- GeSn2 (I-4m2): PET-OMat-S (machine-learned potential) lowest ω_opt(Γ) (< 0 if imaginary) 40.31 1/cm